| Crystal | System | Method | Remark | O 1s core ionization energy (relative to the vacuum level of the surface with no adsorbate, calibrated using one experimental peak) [eV] | ΔBE(O 1s) vs. the substrate peak [eV] |
|---|---|---|---|---|---|
| clean monoclinic HfO₂(-111) surface | O atom (bonded to H and O, and to Hf of the surface; donating an H bond to O) of intact adsorbed H2O2, adsorption density 0.76 nm⁻² | HSE06 ΔSCF on r2SCAN+rVV10 geometries | its lab check passed, but had no case like this; at best metastable, as a reacted form is lower; less sure, as electrons probably drifted into a level that the hole pulls down | 538.34 | 2.86 |
| hydroxylated α-Al₂O₃(0001) termination with 15.3 μ-OH/nm² | surface O atom (bonded to H and 2 Al, and to W of the adsorbate; donating 2 H bonds to O; level with the adsorbate-free surface's top heavy atom) beside the adsorbed product of the step O-H* + O-WF5* → (O)2WF4* + HF (earlier: WF6 binds at O-H and loses F as HF), adsorption density 0.73 nm⁻² | HSE06 ΔSCF on r2SCAN+rVV10 geometries | its lab check passed, but had no case like this; the product may have lower forms | 536.11 | 1.96 |
| low-cristobalite SiO₂ (101) facet terminated by single silanols at 4.9/nm² | surface O atom (bonded to Si, and to Hf of the adsorbate; 0.4 Å below the adsorbate-free surface's top heavy atom) beside the adsorbed product of the step O-Hf(C5H5)(NMe2)2* + N2H4 → O-Hf(C5H5)(NMe2)(NHNH2)* + HNMe2 (earlier: HfCp(NMe2)3 binds at O-H and loses NMe2 as HNMe2), adsorption density 0.61 nm⁻² | HSE06 ΔSCF on r2SCAN+rVV10 geometries | its lab check passed, but had no case like this; the product may have lower forms | 536.46 | -1.49 |